Simulation summary

Crystal; System; Method; Remark; Segregation energy from the film's middle (negative if favorable) [eV per Nb]
vacuum-separated ZrO2 (001) slab containing 6 cation layers and constructed from the monoclinic structure (space group P21/c); p(2×1), clean surfaces, 1 substitutional Nb at Zr sites with 1 N at O sites per 54 Å² cell, dopants in the second cation layer from the surface; PBEsol on r²SCAN+rVV10 geometries; the same calculation in r2SCAN+rVV10 missed its lab check; -0.079